Simulation summary

| compound | space group | case | measured | theory | remark | result |
|---|---|---|---|---|---|---|
| ScZr2N2 | #71 | - | - | HSE06 | - | near-Fermi-level density of states (DOS, window half-width ≈ 0.2 eV) 0.456 states/eV per atom |
| Zr2NbSi2 | #127 | - | - | mBEEF | - | near-Fermi-level density of states (DOS, window half-width ≈ 0.2 eV) 0.387 states/eV per atom |
| La2Ag2SiAl | #156 | - | - | GGA-PBEsol | - | near-Fermi-level density of states (DOS, window half-width ≈ 0.2 eV) 0.803 states/eV per atom; arithmetic mean of the Voigt and Reuss shear moduli 29.32 GPa; E_Hill 77.40 GPa; single-crystal elastic constant C11 130.7 GPa; single-crystal elastic constant C12 66.10 GPa; single-crystal elastic constant C13 56.12 GPa |
| Ti3MoCu2 | #123 | - | - | GGA-PBEsol | - | near-Fermi-level density of states (DOS, window half-width ≈ 0.2 eV) 1.163 states/eV per atom; arithmetic mean of the Voigt and Reuss shear moduli 44.91 GPa; E_Hill 122.7 GPa; single-crystal elastic constant C11 213.2 GPa; single-crystal elastic constant C12 135.0 GPa; single-crystal elastic constant C13 126.0 GPa |
| W2VMo | #225 | - | - | GGA-PBEsol | - | near-Fermi-level density of states (DOS, window half-width ≈ 0.2 eV) 0.464 states/eV per atom; average electron speed at the Fermi level 6.856 10⁵ m/s |
| NiLuZn | #189 | - | - | GGA-PBEsol | - | near-Fermi-level density of states (DOS, window half-width ≈ 0.2 eV) 0.795 states/eV per atom; arithmetic mean of the Voigt and Reuss shear moduli 24.96 GPa; E_Hill 69.47 GPa; single-crystal elastic constant C11 127.7 GPa; single-crystal elastic constant C12 101.8 GPa; single-crystal elastic constant C13 95.29 GPa |
| LiMoOsAl | #216 | (001) plane strained biaxially by +1.2% | - | HSE06 | - | near-Fermi-level density of states (DOS, window half-width ≈ 0.2 eV) 0.052 states/eV per atom; strain-induced change in total energy 3.504 meV per atom; ⟨σ_∥⟩ (tension positive) 3.498 GPa |
| Y2PtSi | #38 | - | - | HISS | - | near-Fermi-level density of states (DOS, window half-width ≈ 0.2 eV) 0.405 states/eV per atom; average electron speed at the Fermi level 4.320 10⁵ m/s |
| SnGe5Si2 | Cmm2 | +4.5% biaxial strain in the (001) plane | - | TPSS | - | near-Fermi-level density of states (DOS, window half-width ≈ 0.2 eV) 0.049 states/eV per atom; strain-induced change in total energy 32.26 meV per atom; ⟨σ_∥⟩ (tension positive) 4.427 GPa |
| VGa | #63 | - | - | r²SCAN | - | near-Fermi-level density of states (DOS, window half-width ≈ 0.2 eV) 0.503 states/eV per atom; average electron speed at the Fermi level 3.284 10⁵ m/s |
| WC-type molybdenum monophosphide | - | - | - | LDA | - | near-Fermi-level density of states (DOS, window half-width ≈ 0.2 eV) 0.379 states/eV per atom; average electron speed at the Fermi level 6.384 10⁵ m/s |
| PtTe5 | P2/m | +3.38% shear strain between [010] and [100] | - | HSEsol | - | near-Fermi-level density of states (DOS, window half-width ≈ 0.2 eV) 0.140 states/eV per atom; strain-induced change in total energy 3.948 meV per atom; shearing stress 1.406 GPa |
| BaAuAlGe2 | #107 | - | - | HSE06 | - | near-Fermi-level density of states (DOS, window half-width ≈ 0.2 eV) 0.304 states/eV per atom |
| Fe5Si | #65 | - | - | HSE06 | - | near-Fermi-level density of states (DOS, window half-width ≈ 0.2 eV) 0.273 states/eV per atom; spin polarisation near the Fermi level -12.87 %; largest single-site spin moment (m_max) 3.085 μ_B |
| inverse Heusler Fe2CoSi | #216 | - | - | r²SCAN | - | near-Fermi-level density of states (DOS, window half-width ≈ 0.2 eV) 0.519 states/eV per atom; average electron speed at the Fermi level 3.848 10⁵ m/s; spin polarisation near the Fermi level -7.31 %; largest single-site spin moment (m_max) 2.825 μ_B |
| BaNi3 | #166 | +1% strain applied along the [0001] axis | - | WC | - | near-Fermi-level density of states (DOS, window half-width ≈ 0.2 eV) 0.974 states/eV per atom; average electron speed at the Fermi level 2.674 10⁵ m/s |
| Au2Ga2Se3Te | R3m | on the lattice of Tl2Ga2Se3Te | - | r2SCAN+D3(BJ) | - | near-Fermi-level density of states (DOS, window half-width ≈ 0.2 eV) 0.341 states/eV per atom |
| Ru7Rh | #187 | - | - | GGA-PBEsol | - | near-Fermi-level density of states (DOS, window half-width ≈ 0.2 eV) 0.807 states/eV per atom |
| SnGe6C | #156 | +1.5% strain applied along the [0001] axis | - | HSE06 | - | near-Fermi-level density of states (DOS, window half-width ≈ 0.2 eV) 0.128 states/eV per atom |
| In3Ga2N4As | #160 | +0.75% strain applied along the [0001] axis | - | GGA-PBEsol | - | near-Fermi-level density of states (DOS, window half-width ≈ 0.2 eV) 0.035 states/eV per atom; strain-induced change in total energy 0.555 meV per atom; σ_uniaxial (tensile > 0) 1.502 GPa |
| fluorite-type cobalt disilicide | #225 | (001) plane strained biaxially by +2% | - | LDA | - | near-Fermi-level density of states (DOS, window half-width ≈ 0.2 eV) 0.348 states/eV per atom; average electron speed at the Fermi level 7.338 10⁵ m/s; strain-induced change in total energy 7.754 meV per atom; ⟨σ_∥⟩ (tension positive) 4.905 GPa |
| ZrPd2Ga | #194 | - | - | LDA | - | near-Fermi-level density of states (DOS, window half-width ≈ 0.2 eV) 0.597 states/eV per atom |
| PtPdNi2Si2 | P4mm | +0.8% uniaxial strain along [001] | - | GGA-PBEsol | - | near-Fermi-level density of states (DOS, window half-width ≈ 0.2 eV) 0.164 states/eV per atom; Drude ħω_p (rms average over x, y and z) 3.564 eV; bare in-plane plasma frequency ω_p,ab 3.741 eV; Drude plasma energy ħω_p along the c axis 3.180 eV; direction-averaged ρλ 27.48 10⁻¹⁶ Ω m²; basal-plane ρλ 24.67 10⁻¹⁶ Ω m² |
| molybdenum diarsenide (MoAs2) | #12 | (001) plane strained biaxially by -1.6% | - | GGA-PBEsol | - | near-Fermi-level density of states (DOS, window half-width ≈ 0.2 eV) 0.311 states/eV per atom; strain-induced change in total energy 8.354 meV per atom; ⟨σ_∥⟩ (tension positive) -5.304 GPa |
| Ti3Sn | P4/mmm | - | - | N12 | - | near-Fermi-level density of states (DOS, window half-width ≈ 0.2 eV) 1.516 states/eV per atom; average electron speed at the Fermi level 1.826 10⁵ m/s |
| SrLaAu2Ga2 | #164 | - | - | PBEsol+SOC | - | near-Fermi-level density of states (DOS, window half-width ≈ 0.2 eV) 0.786 states/eV per atom |
| BaSrCuSb2 | Cmc21 | - | - | GGA-PBEsol | - | near-Fermi-level density of states (DOS, window half-width ≈ 0.2 eV) 0.590 states/eV per atom; arithmetic mean of the Voigt and Reuss shear moduli 16.54 GPa; E_Hill 43.28 GPa; Poisson's ratio (Hill) 0.308; polycrystalline longitudinal sound velocity 3.271 km s⁻¹; polycrystalline transverse sound velocity 1.722 km s⁻¹ |
| TaTiRu4Rh2 | #123 | - | - | HSE12s | - | near-Fermi-level density of states (DOS, window half-width ≈ 0.2 eV) 0.882 states/eV per atom |
| MnSF | #156 | - | - | rVV10 | not the ground state | near-Fermi-level density of states (DOS, window half-width ≈ 0.2 eV) 0.466 states/eV per atom; average electron speed at the Fermi level 2.113 10⁵ m/s; spin polarisation near the Fermi level 97.60 %; single-crystal elastic constant C11 77.87 GPa; single-crystal elastic constant C12 75.40 GPa; single-crystal elastic constant C13 19.37 GPa |
| tau-manganese aluminum | - | (110) plane strained biaxially by -1.6% | unstrained MnAl (τ, P4/mmm): ordered moment = 1.94 μB (for Mn) | HSE03 | - | near-Fermi-level density of states (DOS, window half-width ≈ 0.2 eV) 0.382 states/eV per atom; spin polarisation near the Fermi level -49.27 %; largest single-site spin moment (m_max) 3.877 μ_B |
| Sr2Ir | #225 | - | - | MS2 | - | near-Fermi-level density of states (DOS, window half-width ≈ 0.2 eV) 0.901 states/eV per atom; average electron speed at the Fermi level 3.522 10⁵ m/s |
| Ca2IrNi | #160 | - | - | r2SCAN+D3(BJ) | - | near-Fermi-level density of states (DOS, window half-width ≈ 0.2 eV) 0.904 states/eV per atom; average electron speed at the Fermi level 2.658 10⁵ m/s; spin polarisation near the Fermi level -51.28 %; largest single-site spin moment (m_max) 0.240 μ_B |